Simulation summary

Q: What does r2SCAN give for the (100) surface of SrO2 [Cmcm] (12.9 Å film)?
A: The computed lowest direct band-gap energy E_dir is 2.963 eV.

Task: estimate the r²SCAN+SOC result for Cd_Al in AlAgPdPt [P4mm, tetragonal] (1 in 8).
Answer: substitution energy 2.14 eV